Calculated properties

Formula  Symmetry  Functional  Remark  Highest zone-center phonon frequency [cm-1]
trigonal WSiN2  P3m1  PET-OMAD-S (machine-learned potential)  without LO-TO splitting  992